At the r2SCAN level, interstitial H next to interstitial H in hexagonal La2O3 in P-3m1 (charge 0) (remark: such values missed their lab check, which had only other elements) shows an average change in lanthanum 3d binding energy from its perfect-crystal value for 6 atoms 2.8 Å from the defect center (initial-state approximation) of 0.08 eV and an average change in lanthanum 3d binding energy from its perfect-crystal value for 2 atoms 4.8 Å from the defect center (initial-state approximation) of -0.07 eV.